- gaseous VO⁺, triplet, cation of: vanadium monoxide: ωB97X-D3(BJ) ZPVE 0.074 eV, harmonic vibrational wavenumber 1198 1/cm